Simulation summary

r²SCAN+rVV10 run on α-cristobalite SiO₂(101) slab bearing 4.9 single silanols (≡Si-OH) per square nanometer of surface, band of the O-H stretch of hydrogen-bonded OH bonded to Si (one mode per cell) at the reacting site after the step O-SiMe3* + HfCl4 → O-HfCl3* + SiMe3Cl (earlier: SiMe3(NMe2) binds at O-H and loses NMe2 as HNMe2), 1.6 nm² cell (remark: such values missed their lab check in r2SCAN+rVV10; the product may have lower forms; rough for a hydrogen-bonded group) finished: anharmonic vibrational frequency in the Morse approximation = 3418 1/cm
r²SCAN+rVV10 run on β-Si₃N₄(0001) with 6.0 NH₂/nm² and 6.0 NH/nm², band of the antisymmetric N-H stretch of weakly hydrogen-bonded NH2 bonded to Si (one mode per cell) at the reacting site before the step N-H* + B2H6 → N-B2H5* + H2, 1.5 nm² cell (remark: such values missed their lab check in r2SCAN+rVV10; rough for a hydrogen-bonded group) finished: anharmonic vibrational frequency in the Morse approximation = 3442 1/cm
r²SCAN+rVV10 run on amorphous HfO₂ surface model (OH coverage = 6.7 nm⁻²), band of the O-H stretch of hydrogen-bonded OH bonded to two Hf (the higher in wavenumber of 2 such; one mode per cell) at the reacting site after the step O-HfCl3* + H2O → O-HfCl2(OH)* + HCl (earlier: HfCl4 binds at O-H and loses Cl as HCl), 1.2 nm² cell (remark: such values missed their lab check in r2SCAN+rVV10; one small patch, and a learned potential made the glass; the product may have lower forms; rough for a hydrogen-bonded group) finished: anharmonic vibrational frequency in the Morse approximation = 3392 1/cm
r²SCAN+rVV10 run on hydroxylated α-Al2O3(0001), with 15.3 bridging OH per nm², band of the O-H stretch of hydrogen-bonded OH bonded to two Al (the lower in wavenumber of 2 such; 3 modes per cell) at the reacting site before the step O-SiMe3* + ZnEt2 → O-ZnEt* + SiMe3Et (earlier: SiMe3(NMe2) binds at O-H and loses NMe2 as HNMe2), 1.4 nm² cell (remark: such values missed their lab check in r2SCAN+rVV10; rough for a hydrogen-bonded group) finished: anharmonic vibrational frequency in the Morse approximation = 3381 1/cm
r²SCAN+rVV10 run on amorphous InGaZnO₄ surface model (OH coverage = 6.9 nm⁻²), band of the O-H stretch of hydrogen-bonded OH bonded to Ga and In (one mode per cell) at the reacting site before the step O-SiH2(NHtBu)* + H2O → O-SiH2(OH)* + tBuNH2 (earlier: SiH2(NHtBu)2 binds at O-H and loses NHtBu as tBuNH2), 1.2 nm² cell (remark: such values missed their lab check in r2SCAN+rVV10; one small patch, and a learned potential made the glass; rough for a hydrogen-bonded group) finished: anharmonic vibrational frequency in the Morse approximation = 2923 1/cm
r²SCAN+rVV10 run on zinc-blende ZnS(110) slab bearing two intact H₂S, one SH and one H for every three surface Zn atoms, band of the S-H stretch of hydrogen-bonded SH2 bonded to Zn (the higher in wavenumber of 2 such; one mode per cell) at the reacting site before the step S-H* + HfCl4 → S-HfCl3* + HCl, 1.2 nm² cell (remark: rough for a hydrogen-bonded group) finished: anharmonic vibrational frequency in the Morse approximation = 2079 1/cm
r²SCAN+rVV10 run on OH-terminated 4H-SiC(0001) (one OH per surface Si atom), band of the O-H stretch of weakly hydrogen-bonded OH bonded to Hf and Si (one mode per cell) at the reacting site after the step O-H* + HfCl4 → O-HfCl3* + HCl, 1.0 nm² cell (remark: an idealized termination; the product may have lower forms; rough for a hydrogen-bonded group) finished: anharmonic vibrational frequency in the Morse approximation = 3385 1/cm
r²SCAN+rVV10 run on (NH₂ + H)/AlN(101̄0) at full coverage (one NH₂ atop each surface Al, one H atop each surface N), band of the N-H stretch of hydrogen-bonded NH2 bonded to Al (one mode per cell) at the reacting site before the step N-H* + N-Hf(NH2)3* → (N)2Hf(NH2)2* + NH3 (earlier: HfCl4 binds at N-H and loses Cl as HCl, then NH3 replaces the grafted group's Cl with NH2, releasing HCl (three times)), 0.9 nm² cell (remark: rough for a hydrogen-bonded group) finished: anharmonic vibrational frequency in the Morse approximation = 3216 1/cm